Computed values

Crystal; Symmetry; Case; Theory; ΔE (vs. R3m phase) [meV per atom]
4H-SiC; P63mc; started as P63mc (form 1); EDIP (force field); 0.00